Simulation summary

Formula & Space group & Method & Remark & net spin moment [Bohr magnetons per atom] \\
\hline
triclinic VWS₈ & P1 & r²SCAN+D4 & - & 0.0 \\
triclinic Au₂ScRuO₆ & P1 & DFT (r2SCAN) & - & 0.0 \\
tetragonal Ca₂MgMn₂O₂N₂ & I4/mmm & DFT (r2SCAN) & - & 0.0 \\
monoclinic YTh₄CoPd₁₄ & C2/m & DFT (r2SCAN) & the magnetic order is undecided & 0.0 \\
V6InSn & Amm2 & DFT (r2SCAN) & the magnetic order is undecided & 0.0 \\
Fe9Sn & C2/m & DFT (r2SCAN) & - & 2.3 \\
orthorhombic RhSbS₃ & Pnma & DFT (r2SCAN) & - & 0.0 \\
monoclinic HoCdMnScO₆ & P2₁ & r²SCAN+U & 4f moments left out & 0.0 \\
orthorhombic Ba₁₁Ir₃O₁₈(O₂)₂ & C222₁ & DFT (r2SCAN) & - & 0.0 \\
trigonal RbSr₂AsI₂ & P3 & DFT (r2SCAN) & - & 0.0 \\
monoclinic BiGaO₃ & P2₁/m & DFT (r2SCAN) & - & 0.0 \\
hexagonal LaYCo₂Ni₆B₂ & P6/mmm & DFT (PBEsol) & - & 0.0 \\
tetragonal Ta₂WNi₉ & I4/mmm & DFT (r2SCAN) & - & 0.0 \\
tetragonal YPt₄In₂ & I4/mmm & DFT (r2SCAN) & - & 0.0 \\
monoclinic Ti₃RuO₈ & Cm & r²SCAN+U & - & 0.1 \\
NaTiSi2O6 & C2/c & DFT (r2SCAN) & the magnetic order is undecided & 0.1 \\
tetragonal CdZnSn₂Sb₄ & I4̄ & r²SCAN+rVV10 & - & 0.0 \\
tetragonal Hf₂TiNbGa₂ & P4̄m2 & DFT (r2SCAN) & - & 0.0 \\
orthorhombic MgB₄ (magnesium tetraboride) & Pnma & SCAN & - & 0.0 \\
tetragonal Hf₄NbC₄ & I4/m & DFT (r2SCAN) & - & 0.0 \\
Ge5OSe4 & P-3 & r²SCAN+rVV10 & - & 0.0 \\
monoclinic BaZn₂AsP & P2₁/c & DFT (r2SCAN) & - & 0.0 \\
hexagonal Tm₂Te & P6₃/mmc & DFT (PBEsol) & 4f moments left out; the magnetic order is undecided & 0.3 \\
trigonal MnGeO₃(TeO₃) & P3 & r²SCAN+U+rVV10 & - & 0.0 \\